{"formula": "FrMnBr3", "sg": "P63/mmc", "xc": "MS0", "remark": "not the ground state", "maximum site-projected spin moment [μ_B]": 4.532}
{"formula": "AlB2-type MoB2", "case": "neutral V_B defect, 24-site supercell, μ_Mo at the Mo-rich limit", "xc": "DFT (PBEsol)", "defect formation enthalpy ΔHf [eV]": -0.80}
{"formula": "Y3MnAl3SiGe", "sg": "P-6", "xc": "DFT-LDA", "total magnetic moment per atom [μ_B/atom]": 0.17}
{"formula": "trigonal BaSrPt", "sg": "P3m1", "case": "(11-20) surface, 11.0 Å thick", "xc": "DFT (PBEsol)", "specific surface energy [J m⁻²]": 0.59}
{"formula": "ZrTa2", "sg": "P63/mmc", "case": "(10-10) surface, 4.8 Å film", "xc": "PET-MAD-S 1.6 (machine-learned potential)", "specific surface energy [J m⁻²]": 2.26}
{"formula": "tetragonal ZrAl2Si", "sg": "I4/mmm", "case": "(100) surface, 5.7 Å thick", "xc": "r2SCAN meta-GGA", "remark": "doubtful", "electronic density of states near the Fermi level (within about 0.2 eV) [states/eV per atom]": 0.501}
{"formula": "Cu4Ag2Al9", "sg": "C2", "xc": "PET-OMAD-S (machine-learned potential)", "K0 [GPa]": 100}
{"formula": "SnSb2Te4", "sg": "No. 166", "case": "Lu atom occupying a Sb lattice site, sublattice concentration 1/8", "xc": "HSE06 hybrid DFT", "calculated largest eigenvalue gap in the neighborhood of the Fermi level [eV]": 0.872, "calculated energy separation between the highest filled and lowest empty states [eV]": 0.872}
{"formula": "CaScS2", "sg": "R-3m", "xc": "TPSS", "electronic density of states near the Fermi level (within about 0.4 eV) [states/eV per atom]": 0.412}
{"formula": "monoclinic ScBi4SbTe9", "sg": "Cm", "xc": "SevenNet-l3i5+D3(BJ) (machine-learned potential)", "V/N [A^3/atom]": 32.5}
{"formula": "tetragonal ZrS", "sg": "P4/nmm", "xc": "HSE06 hybrid DFT", "electronic density of states near the Fermi level (within about 0.2 eV) [states/eV per atom]": 0.557, "⟨vF⟩ [10⁵ m/s]": 5.734}
{"formula": "L12 Ni3Fe", "case": "Mo_Fe defect, with 11.1% molybdenum", "xc": "DFT (PBEsol)", "electronic density of states near the Fermi level (within about 0.4 eV) [states/eV per atom]": 0.910, "spin polarization around the Fermi energy [%]": -47.92, "net spin magnetic moment per cell [μ_B]": 38.43, "maximum site-projected spin moment [μ_B]": 2.945}
{"formula": "rhombohedral ordered Cs1.5Li1.5As", "sg": "R-3m", "xc": "DSH", "calculated largest eigenvalue gap in the neighborhood of the Fermi level [eV]": 2.156, "calculated energy separation between the highest filled and lowest empty states [eV]": 2.156}
{"formula": "monoclinic AgMnO4", "sg": "P21/c", "xc": "HSE06 hybrid DFT", "formation energy per atom [eV/atom]": -0.49}
{"formula": "tetragonal AuNi5Se8", "sg": "I-4m2", "xc": "r2SCAN meta-GGA", "electronic density of states near the Fermi level (within about 0.4 eV) [states/eV per atom]": 0.595}
{"formula": "monoclinic Hf2VS4Se2", "sg": "C2/m", "case": "2D form, N = 2 layers", "xc": "r2SCAN+rVV10", "electronic density of states near the Fermi level (within about 0.2 eV) [states/eV per atom]": 0.175, "spin polarization around the Fermi energy [%]": 81.54, "maximum site-projected spin moment [μ_B]": 1.159}
{"formula": "rhombohedral Y2PtTe", "sg": "R3m", "case": "(11-20) surface, 10.3 Å thick", "xc": "r2SCAN meta-GGA", "electronic density of states near the Fermi level (within about 0.2 eV) [states/eV per atom]": 0.357}
{"formula": "tetragonal Nb4VRu", "sg": "P4/mmm", "xc": "r2SCAN meta-GGA", "formation energy per atom [eV/atom]": -0.14}
{"formula": "Ca4Au3Sb", "sg": "I4/mmm", "xc": "DFT-LDA", "remark": "doubtful", "electronic density of states near the Fermi level (within about 0.4 eV) [states/eV per atom]": 0.461}
{"formula": "rhombohedral LaHCl2", "sg": "R3m", "case": "2D form, N = 2 layers", "xc": "rev-vdW-DF2", "calculated Eg (direct) [eV]": 4.189}
{"formula": "hexagonal Fe5Ge3", "sg": "P63/mcm", "case": "Ni_Fe defect (8-fold site), substitution level 1/20", "xc": "DFT (PBEsol)", "ΔE_sub [eV]": -0.10}
{"formula": "tetragonal SrLa2", "sg": "I4/mmm", "case": "(110) surface, 5.3 Å thick", "xc": "HSE06 hybrid DFT", "work function Φ [eV]": 2.51}
{"formula": "rhombohedral Sn2O3", "sg": "R-3", "case": "2D form, 1L", "xc": "r2SCAN+rVV10", "cleavage energy [J m⁻²]": 0.25}
{"formula": "hexagonal Rb2Mo3As3", "sg": "P-6m2", "case": "neutral V_Mo defect (site 2 of 2), cell size N_atoms = 32", "xc": "r2SCAN+rVV10", "electronic density of states near the Fermi level (within about 0.4 eV) [states/eV per atom]": 0.429}
{"formula": "tetragonal PtPb2", "sg": "I4/mcm", "case": "(100) surface, 13.9 Å thick", "xc": "SevenNet-l3i5 (machine-learned potential)", "specific surface energy [J m⁻²]": 0.34}
{"formula": "RbScCr2O8", "sg": "C2/m", "xc": "DFT-LDA", "calculated largest eigenvalue gap in the neighborhood of the Fermi level [eV]": 2.327, "calculated energy separation between the highest filled and lowest empty states [eV]": 2.327}
{"formula": "triclinic Hg3P2Cl2", "sg": "P-1", "xc": "HSE06+D3", "V/N [A^3/atom]": 27.7}
{"formula": "cubic PdSnS", "sg": "P213", "case": "(001) surface, 9.2 Å thick", "xc": "HSE06 hybrid DFT", "electron affinity [eV]": 4.52}
{"formula": "monoclinic ordered Hf0.5Zr0.25Ti0.25Se2", "sg": "C2/m", "xc": "rVV10", "remark": "without LO-TO splitting", "ω_max(Γ) [cm⁻¹]": 238}
{"formula": "tetragonal CaNiGa6", "sg": "P4/mmm", "case": "Cd_Ga defect (5-fold site), substitution level 1/24", "xc": "r2SCAN+rVV10", "remark": "doubtful: the average over energy may be far from the value at the Fermi level itself, and can even change the other way", "electronic density of states near the Fermi level (within about 0.4 eV) [states/eV per atom]": 0.265}
{"formula": "CoPtO4", "sg": "I41md", "case": "Al substituting for Co, 1 in 4", "xc": "DFT (PBEsol)", "ΔE_sub [eV]": -4.95}
{"formula": "LaY3N4", "sg": "Pm-3m", "xc": "DFT (PBEsol)", "LaN–YN mixing energy (Fm-3m endmembers as reference) [meV/atom]": 71.24}